First-principles data

[r2SCAN+rVV10] nonpolar orthorhombic Pbcn polymorph of HfO2 in which Sc occupies 6.25% of the metal positions and H occupies 3.12% of the anion positions, stress-free, one quasi-random Hf30Sc2O62H2 cell: effective number of nearest neighbors of Sc = 5.8, average bond length of Sc = 2.096 Å, effective number of nearest neighbors of Hf = 5.8, average bond length of Hf = 2.078 Å, effective number of nearest neighbors of O = 2.9, average bond length of O = 2.077 Å